First-principles data

compound  symmetry  functional  shortest distance from Hf to its first shell of neighbours [Å]  longest distance from Hf to its first shell of neighbours [Å]
Zr3HfSc  Cm, no. 8  DFT-r2SCAN  3.180  3.216